Computed values

* C3H10Cl2N2O4 (P-1, no. 2): r2SCAN+rVV10 m_e* 2.80 m₀
* NpPS (Cm, no. 8): DFT-r2SCAN Np spin moment magnitude (with SOC) 3.38 Bohr magnetons
* Hf4SnPN2 (P-6m2, no. 187): DFT-r2SCAN mean atoms-in-molecules (AIM) basin volume for Hf 13.2 Å3, mean atoms-in-molecules (AIM) basin volume for Sn 26.9 Å3, mean atoms-in-molecules (AIM) basin volume for P 20.4 Å3, mean atoms-in-molecules (AIM) basin volume for N 12.5 Å3
* Ba2AsAt (R-3m): r2SCAN+rVV10 5p-projected electron count per Ba site in the occupied bands 6.0, occupied Ba 5p band centre relative to the VBM -12.89 eV, 4s-projected electron count per As site in the occupied bands 1.8, occupied As 4s band centre relative to the VBM -8.26 eV, 4p-projected electron count per As site in the occupied bands 5.0, occupied As 4p band centre relative to the VBM -0.31 eV
* HfPdPt (I4mm, no. 107): DFT-r2SCAN plasma energy 4.56 eV, RMS Fermi velocity 5.03 ×10⁵ m/s, electrical resistivity times electron MFP 13.1 ×10⁻¹⁶ Ω m², lowest plasma frequency ω_p 3.98 eV, maximum plasma frequency 4.82 eV, product of resistivity and electron mean free path along the most favourable axis 12.4 ×10⁻¹⁶ Ω m²
* AgH2As3O9 (P-1): DFT-r2SCAN bulk modulus K 43 GPa
* Ag2OsCl4F2 (C2/m, no. 12): r2SCAN+rVV10 effective hole mass for density of states calculations 8.3 m₀, VB effective density of states at 300 K 6e+20 per cm³, spacing between the uppermost valence band and the next one of like spin 0.11 eV
* YScCr2B8 (Pmc21, no. 26): DFT-r2SCAN yttrium 4d density of states at the Fermi energy per eV per yttrium atom 0.075, scandium 3d density of states at the Fermi energy per eV per scandium atom 0.092, chromium 3d density of states at the Fermi energy per eV per chromium atom 0.099, boron 2p density of states at the Fermi energy per eV per boron atom 0.012
* WTcIr2 (Cmcm): DFT-r2SCAN g(E_F) 0.49 per eV per atom
* La2Mo2C3 (P21/c, no. 14): DFT-r2SCAN mean atoms-in-molecules (AIM) basin volume for La 21.3 Å3, mean atoms-in-molecules (AIM) basin volume for Mo 15.3 Å3, mean atoms-in-molecules (AIM) basin volume for C 13.9 Å3
* CaRu2Ga3 (P6/mmm, no. 191), recoil-free γ-ray resonance absorption by ruthenium-99: DFT-r2SCAN Ru Mössbauer isomer shift with respect to ruthenium metal -0.53 mm/s, e²qQ for Ru -0.11 mm/s, principal EFG component V_zz at the Ru site -1.37 ×10²¹ V/m², (V_xx − V_yy)/V_zz at the Ru site 0.00
* Zr6GaP2 (P-62m, no. 189): DFT-r2SCAN reflectivity at 450 nm 41 %, reflectivity at 550 nm 59 %, reflectivity at 633 nm 64 %, reflectivity at 650 nm 64 %
* AgCu(SO4)2 (R-3): DFT-r2SCAN minimum S–O interatomic distance 1.46 angstrom, minimum Cu–O interatomic distance 1.98 angstrom, minimum Ag–O interatomic distance 2.74 angstrom
* Y3CrGa3Ge2 (P-62m, no. 189): DFT-r2SCAN average Y Bader charge 1.58 e, average Cr Bader charge 0.01 e, average Ga Bader charge -0.56 e, average Ge Bader charge -1.54 e
* LaY2Au3 (P4/mmm, no. 123): DFT-r2SCAN 5d-projected electron count per Au site in the occupied bands 9.6, Au 5d-band center vs. E_F (occupied states) -4.99 eV
* ordered Rb2Se0.8S0.2 (I4/m, no. 87): r2SCAN+rVV10 band gap pressure coefficient 105 meV/GPa, calculated band gap volume deformation potential -1.77 eV, calculated hydrostatic deformation potential of the lowest direct gap (dE/d ln V) -1.89 eV, inverse volume compressibility 16.8 GPa
* SmAgAs2 (P4/nmm, no. 129): DFT-r2SCAN unscreened intraband plasma energy 4.98 eV, lowest bare plasma energy over all polarisations 1.08 eV, lowest plasmon frequency 15.10 eV, total solar absorptance of an opaque surface 47 %, fraction of daylight transmitted by a 10-nm-thick film 35 %, width of the hyperbolic frequency range 0.99 eV
* Mg2Zr3Rh3 (P63/mcm, no. 193): DFT-r2SCAN width of the hyperbolic frequency range 0.00 eV, mean ε2 over 800–2500 nm (interband only, no Drude term) 44
* La3Mg2In3 (Immm): DFT-r2SCAN 5d-projected electron count per La site in the occupied bands 2.4, La 5d-band center vs. E_F (occupied states) -1.70 eV, 4f-projected electron count per La site in the occupied bands 0.1, La 4f-band center vs. E_F (occupied states) -0.97 eV, 5s-projected electron count per In site in the occupied bands 1.3, In 5s-band center vs. E_F (occupied states) -5.49 eV
* Na2CaZrSe4 (P2/m, no. 10): r2SCAN+rVV10 shifted to the HSE06 gap zero-frequency electronic refractive index 2.55, high-frequency relative permittivity 6.48, refractive index at 589 nm 2.82, optical birefringence (λ → ∞) 0.235, birefringence Δn at 589 nm 0.373, direct absorption onset at α = 1 μm⁻¹ 1.62 eV
* Cd3InCr8S16 (R3m, no. 160): DFT-r2SCAN 4d-projected electron count per Cd site in the occupied bands 10, Cd 4d-band center vs. E_F (occupied states) -9.69 eV, 5s-projected electron count per In site in the occupied bands 1.0, In 5s-band center vs. E_F (occupied states) -7.92 eV, 5p-projected electron count per In site in the occupied bands 1.5, 3d-projected electron count per Cr site in the occupied bands 4.7
* RbCaHgBr5 (C2/c, no. 15): r2SCAN+rVV10 E_form -1.55 eV per atom
* Zn(NH3)2(NH2)Br (P21/c, no. 14): r2SCAN+rVV10 shifted to the HSE06 gap RI (589 nm, ⊥ bc plane) 1.64, refractive index along the c axis at 589 nm 1.67, index of refraction along b at a wavelength of 589 nm 1.68
* Li3Ni(CO3)(PO4) (P21/m): r2SCAN+U average Li Bader charge 0.91 e, average Ni Bader charge 1.38 e, average C Bader charge 2.35 e, average P Bader charge 3.87 e, average O Bader charge -1.48 e
* Ag3NbSe2S2 (Cmm2, no. 35): r2SCAN+rVV10 shifted to the HSE06 gap zero-frequency electronic refractive index 2.43, high-frequency relative permittivity 5.91, refractive index at 589 nm 2.66, optical birefringence (λ → ∞) 0.018, birefringence Δn at 589 nm 0.037, direct absorption onset at α = 1 μm⁻¹ 2.72 eV
* YAuSnTe3 (Cmcm, no. 63): r2SCAN+rVV10 g(E_F) 0.022 per eV per atom
* PrRhGe (Pnma): DFT-r2SCAN volume-normalised absorption cross-section of a small spherical particle in water over 400–700 nm 17 μm²/μm³, volume-normalised absorption cross-section of a small spherical particle in water over 700–1350 nm 7.0 μm²/μm³
* LaAg2Sn2 (C2/m): DFT-r2SCAN N(E_F) including spin-orbit coupling 0.30 per eV per atom
* Ga3AsSe3 (Cm, no. 8): r2SCAN+rVV10 mean atoms-in-molecules (AIM) basin volume for Ga 15.2 Å3, mean atoms-in-molecules (AIM) basin volume for As 28.0 Å3, mean atoms-in-molecules (AIM) basin volume for Se 31.7 Å3
* Ag3In5 (P63/mcm, no. 193): DFT-r2SCAN reflectivity at 450 nm 85 %, reflectivity at 550 nm 85 %, reflectivity at 633 nm 86 %, reflectivity at 650 nm 86 %
* CoGaCrO4 (P4122, no. 91): r2SCAN+U minimum Ga–O interatomic distance 1.86 angstrom, minimum Cr–O interatomic distance 1.99 angstrom, minimum Co–O interatomic distance 2.08 angstrom
* YTi2Sn (Cmcm): DFT-r2SCAN plasma energy 1.99 eV, RMS Fermi velocity 2.70 ×10⁵ m/s, electrical resistivity times electron MFP 35.8 ×10⁻¹⁶ Ω m², lowest plasma frequency ω_p 1.57 eV, maximum plasma frequency 2.42 eV, product of resistivity and electron mean free path along the most favourable axis 23.9 ×10⁻¹⁶ Ω m²